DFT results

When ordered W0.75Mo0.25Se2 in P-6m2 is calculated with r2SCAN+rVV10, the density ρ is 8.567 g/cm3, the average nearest-neighbor distance is 2.530 Å, the unit-cell parameter a is 3.301 Å, the length of lattice vector c is 26.27 Å and the average Se-site bond length (3 nearest neighbors) is 2.530 Å.

We ran MS-PBEl on BaSe (barium selenide) in P63/mmc and found that its computed lowest direct band-gap energy E_dir is 2.454 eV. As measured, BaSe (NaCl structure, Fm-3m) has a smallest direct gap of 3.66 eV (2 K, at X).

We ran r2SCAN+SOC on Na2CdSiS3Te in Cm and found that its formation energy per atom is -0.9 eV atom⁻¹.

We ran PBEsol+DMFT on NiPdZn2As2 in P-4m2 (+1.5% uniaxial strain along [100], other dimensions held) and found that its maximum dynamically screened moment of a d shell in the paramagnetic state is 0.022 μ_B, its maximum equal-time d-shell moment is 0.947 μ_B and its quasiparticle mass enhancement is 1.096.

We ran PBEsol on AlGa3SnAs2Se in Cm and found that its Voigt–Reuss–Hill shear modulus is 31.57 GPa, its VRH-averaged elastic modulus E is 80.02 GPa, its highest Γ-point phonon frequency of the simulation cell is 338.2 cm⁻¹, its mixing energy relative to Ga4SnAs2Se and Al4SnAs2Se in the I-42m structure is 0.017 meV atom⁻¹, its VRH Poisson's ratio is 0.267 and its polycrystalline longitudinal sound velocity is 4.496 km/s.

When the Ti-Cu compound TiCu2 in P6/mmm is calculated with PBEsol, the average volume per atom is 13 Å³/atom.

When HfZrNb2V4Ge4 in I4mm is calculated with r2SCAN, the D(E) averaged from about 0.4 eV below to about 0.4 eV above EF is 0.457 states/eV per atom.

When the W-Cu compound W2Cu in Fmmm is calculated with LDA (remark: without LO-TO splitting), the highest phonon wavenumber at q = 0 (without LO–TO splitting) is 234 cm⁻¹.